crystal, functional, remark, result
N on S's site beside N on S's site in the same plane in free-standing monolayer 2H-MoS2, r²SCAN+rVV10, -, stable charge state at midgap Fermi level 0.00 e
Nb on Mo's site in free-standing monolayer 2H-MoSe2, dielectric-dependent range-separated hybrid r²SCAN, a charge is only barely stable, stable charge state at midgap Fermi level -1 e; q_max (stable charge states) 1 e; lowest stable charge state -1 e
Se-substitutional Pt in freestanding ML 2H-WSe2, r²SCAN+rVV10, -, stable charge state at midgap Fermi level 0.00 e
substrate-free 1L 2H-WS2 with one Au adatom, dielectric-dependent range-separated hybrid r²SCAN, -, stable charge state at midgap Fermi level 0.00 e; q_max (stable charge states) 1 e; lowest stable charge state -1 e
Mo-substitutional Ta in freestanding ML 2H-MoTe2, r²SCAN+rVV10, -, stable charge state at midgap Fermi level -1 e
N-site OH substitutional in a freestanding hexagonal BN sheet, rev-vdW-DF2, -, stable charge state at midgap Fermi level 0.00 e
O_Se in free-standing monolayer 1T-HfSe2, r²SCAN+rVV10, -, stable charge state at midgap Fermi level 0.00 e